ordered La₄As₂.₅P₀.₅ [I4̄], potassium-for-lanthanum substitution (9-fold site), 1 in every 16 substituted by DFT (r2SCAN) (remark: doubtful) -> substitution energy E_sub 1.20 eV
TiMo₃S₅Se₃ [Cm], antimony-for-selenium substitution (site 2 of 3), 1 in every 6 substituted by OFR2 (remark: doubtful: it includes the strain energy of another functional's geometry) -> substitution energy E_sub 1.98 eV
Sc₄AgAl₃ [Pmmm], lanthanum-for-scandium substitution (next to 8 Al), 1 in every 16 substituted by r2SCAN+SOC (remark: doubtful: it includes the strain energy of another functional's geometry) -> substitution energy E_sub 0.84 eV
Au₇Zn [Fm3̄m], lithium-for-zinc substitution, 1 in every 4 substituted by DFT (r2SCAN) -> substitution energy E_sub -0.93 eV
inverse perovskite Ca₃SnO, tellurium-for-tin substitution, 1 in every 7 substituted by DFT (r2SCAN) -> substitution energy E_sub 0.31 eV
B₁₃C₂ [R3̄m], indium-for-boron substitution (next to 2 C), 1 in every 26 substituted by DFT (r2SCAN) -> substitution energy E_sub 2.99 eV
Sr₂CuNi₃Sb₄ [C222], silver-for-nickel substitution (5-fold site), 1 in every 9 substituted by PET-OMat-S (machine-learned potential) -> substitution energy E_sub 0.52 eV
InGaZnO₄ [R3m], mercury-for-indium substitution, 1 in every 4 substituted by MACE-MPA-0 (machine-learned potential) -> substitution energy E_sub 4.09 eV
KSrSb [P6₃/mmc], calcium-for-potassium substitution, 1 in every 16 substituted by PET-OMat-S (machine-learned potential) -> substitution energy E_sub 0.11 eV
ZrIrSn [P6̄2c], aluminum-for-tin substitution, 1 in every 12 substituted by hybrid DFT (HSE06) -> substitution energy E_sub -0.49 eV
Ti₃NbRu₃Co [Amm2], aluminum-for-cobalt substitution, 1 in every 4 substituted by MACE-MPA-0 (machine-learned potential) -> substitution energy E_sub 0.23 eV
Na₃MoCl₆ [P3̄1c], niobium-for-molybdenum substitution, 1 in every 4 substituted by DFT (LDA) (remark: doubtful: it includes the strain energy of another functional's geometry) -> substitution energy E_sub -1.13 eV
CoNi [I41/amd], Ir substituting for Co, 1 in 16 by SevenNet-0 (machine-learned potential) -> substitution energy E_sub 0.09 eV
CsCl₂ [I4/mmm], potassium-for-cesium substitution, 1 in every 10 substituted by DFT-PBEsol -> substitution energy E_sub 0.20 eV
Cu2CdGeS3Se [Cm], Bi substituting for Cd, 1 in 4 by DFT-PBEsol -> substitution energy E_sub 1.81 eV
SrTiSn₃ [P6₃/mmc], vanadium-for-titanium substitution, 1 in every 6 substituted by r2SCAN+SOC (remark: doubtful: it includes the strain energy of another functional's geometry) -> substitution energy E_sub 0.68 eV